Computed values

Compound & Symmetry & System & Method & Remark & Result \\
\hline
GaAs (gallium(III) arsenide) & No. 216 & Zn_Ga at the Ga core of the 30° Shockley partial dislocation, Burgers vector 1/6⟨112⟩, line along ⟨110⟩, glide plane (111), core structure: glide set, with its core atoms paired along the line, one defect per 16.0 Å of line & dielectric-dependent r²SCAN hybrid on r²SCAN geometries & the same calculation in r2SCAN missed its lab check in Si; includes the potential of a charged line, which depends on the cell & binding energy to the dislocation (positive = attractive) for a mid-gap Fermi level, charge state +1 at the core and -1 in the bulk 0.23 eV \\
Ir (iridium) & No. 225 & Cu_Ir at the 60° 1/2⟨110⟩ dislocation, b = 1/2⟨110⟩, line direction ⟨110⟩, slip plane (111), defect spacing of 8.1 Å along the line & RPBE on PBEsol geometries & the same calculation in r2SCAN missed its lab check in other metals & binding energy to the dislocation (positive = attractive) 0.51 eV \\